Computed values

r²SCAN predicts that Cs2TeO2F4 (C2/m) has a field gradient Vzz (Cs) of 2.56 ×10²¹ V/m², a field gradient's asymmetry (Cs) of 0.46, a quadrupole coupling size (Cs) of 0.212 MHz, a highest NQR line (Cs) of 0.044 MHz, a field gradient Vzz (Te) of -51.5 ×10²¹ V/m² and a field gradient's asymmetry (Te) of 0.02.
r²SCAN gives SnIn10S14 (Pm) a field gradient Vzz (Sn) of -6.04 ×10²¹ V/m² and a field gradient's asymmetry (Sn) of 0.53.
r²SCAN predicts that AgScY4 (P4/mmm) has a field gradient Vzz (Sc) of 0.56 ×10²¹ V/m², a field gradient's asymmetry (Sc) of 0.00, a quadrupole coupling size (Sc) of 3.00 MHz, a highest NQR line (Sc) of 0.642 MHz, a field gradient Vzz (Ag) of -4.07 ×10²¹ V/m² and a field gradient's asymmetry (Ag) of 0.00.
r²SCAN predicts that Zn2La (P-62m) has a field gradient Vzz (La) of -9.30 ×10²¹ V/m², a field gradient's asymmetry (La) of 0.93, a quadrupole coupling size (La) of 46.3 MHz and a highest NQR line (La) of 8.99 MHz.
r²SCAN predicts that PtPd2Nb2 (Immm) has a field gradient Vzz (Nb) of 2.14 ×10²¹ V/m², a field gradient's asymmetry (Nb) of 0.54, a quadrupole coupling size (Nb) of 16.6 MHz, a highest NQR line (Nb) of 2.70 MHz, a field gradient Vzz (Pd) of -3.82 ×10²¹ V/m² and a field gradient's asymmetry (Pd) of 0.44.
r²SCAN predicts that GaIn12Mg7 (R-3) has a field gradient Vzz (Ga) of 5.94 ×10²¹ V/m², a field gradient's asymmetry (Ga) of 0.00, a quadrupole coupling size (Ga) of 24.6 MHz and a highest NQR line (Ga) of 12.3 MHz.
r²SCAN+U gives Cu2InF6 (Pnnm) a field gradient Vzz (Cu) of -9.37 ×10²¹ V/m², a field gradient's asymmetry (Cu) of 0.10, a quadrupole coupling size (Cu) of 49.8 MHz, a highest NQR line (Cu) of 25.0 MHz, a field gradient Vzz (In) of 6.51 ×10²¹ V/m² and a field gradient's asymmetry (In) of 0.28.
r²SCAN+U predicts that NpCs2I4Cl2 (C2/m) has a field gradient Vzz (Cs) of -1.55 ×10²¹ V/m², a field gradient's asymmetry (Cs) of 0.86, a quadrupole coupling size (Cs) of 0.128 MHz, a highest NQR line (Cs) of 0.025 MHz, a field gradient Vzz (I) of 18.0 ×10²¹ V/m² and a field gradient's asymmetry (I) of 0.38.
r²SCAN predicts that Ni5YP3 (Cmcm) has a field gradient Vzz (Y) of 0.95 ×10²¹ V/m² and a field gradient's asymmetry (Y) of 0.37.
r²SCAN predicts that LaRuZn (P-62m) has a field gradient Vzz (La) of 9.98 ×10²¹ V/m², a field gradient's asymmetry (La) of 0.55, a quadrupole coupling size (La) of 49.7 MHz, a highest NQR line (La) of 10.3 MHz, a field gradient Vzz (Zn) of -2.06 ×10²¹ V/m² and a field gradient's asymmetry (Zn) of 0.68.
r²SCAN predicts that CuSrSi (P-6m2) has a field gradient Vzz (Sr) of -4.95 ×10²¹ V/m², a field gradient's asymmetry (Sr) of 0.00, a quadrupole coupling size (Sr) of 36.5 MHz, a highest NQR line (Sr) of 6.08 MHz, a field gradient Vzz (Cu) of 3.41 ×10²¹ V/m² and a field gradient's asymmetry (Cu) of 0.00.
r²SCAN predicts that Pt6CoNb (C2/m) has a field gradient Vzz (Nb) of 0.85 ×10²¹ V/m², a field gradient's asymmetry (Nb) of 0.88, a quadrupole coupling size (Nb) of 6.57 MHz, a highest NQR line (Nb) of 1.02 MHz, a field gradient Vzz (Co) of -4.67 ×10²¹ V/m² and a field gradient's asymmetry (Co) of 0.21.
r²SCAN gives SnSc3N (Pm-3m) a field gradient Vzz (Sc) of -7.93 ×10²¹ V/m², a field gradient's asymmetry (Sc) of 0.00, a quadrupole coupling size (Sc) of 42.2 MHz, a highest NQR line (Sc) of 9.04 MHz, a field gradient Vzz (Sn) of 0.00 ×10²¹ V/m² and a field gradient Vzz (N) of 0.00 ×10²¹ V/m².
r²SCAN+rVV10 gives ScCuCsCl5 (C2/c) a field gradient Vzz (Cs) of 8.29 ×10²¹ V/m², a field gradient's asymmetry (Cs) of 0.39, a quadrupole coupling size (Cs) of 0.688 MHz, a highest NQR line (Cs) of 0.145 MHz, a field gradient Vzz (Cu) of -1.04 ×10²¹ V/m² and a field gradient's asymmetry (Cu) of 0.23.
r²SCAN gives ScNaK2F6 (I4/m) a field gradient Vzz (K) of -1.20 ×10²¹ V/m², a field gradient's asymmetry (K) of 0.00, a quadrupole coupling size (K) of 1.74 MHz, a highest NQR line (K) of 0.872 MHz, a field gradient Vzz (Na) of 0.09 ×10²¹ V/m² and a field gradient's asymmetry (Na) of 0.00.
r²SCAN+rVV10 predicts that SnGe3Te4 (Pmn21) has a field gradient Vzz (Sn) of -2.36 ×10²¹ V/m² and a field gradient's asymmetry (Sn) of 0.84.